First-principles data

With rev-vdW-DF2, we obtain for Rh(CH2CHCHCH2)Cp adsorbed on Rh(111) precovered with 10.2 O per nm² (A = 1.57 nm²) a total net Bader charge summed over the adsorbate atoms of 0.67 e, a ΔΦ (after minus before adsorption) of -1.51 eV and a highest harmonic wavenumber of the adsorbate of 3121 1/cm.
With rev-vdW-DF2, we obtain for N$_2$H$_4$ adsorbed on F-precovered Ru(0001) with 11.8 F atoms per nm² (A = 1.02 nm²) a total net Bader charge summed over the adsorbate atoms of 0.51 e, a ΔΦ (after minus before adsorption) of -0.74 eV and a highest harmonic wavenumber of the adsorbate of 3307 1/cm.